First-principles data

Task: estimate the HSE06 result for BaSrTe2O8 (R-3).
Answer: heat of formation -1.62 eV/atom

Task: estimate the r²SCAN result for α-rhombohedral B ((0001)-plane biaxial strain: +2.4%).
Answer: lowest ω_opt(Γ) (< 0 if imaginary) 481.0 cm⁻¹, direction-averaged optical dielectric constant 8.970, zero-frequency electronic refractive index (directional average) 2.995 and extraordinary minus ordinary refractive index -0.439
When unstrained B (beta-rhombohedral, R-3m) is measured, the electronic permittivity is 8.4 (polycrystal, short-wavelength side of the 21 um absorption band). When unstrained B (phase not stated) is measured, the refractive index is 3.4.